Computed values

- Ruddlesden-Popper Ba4Sn3O10, stress-free: DFT (LDA) (remark: not checked against measurements) energy relative to 3 perovskite BaSnO3 + 1 rock-salt BaO -493.8 meV per formula unit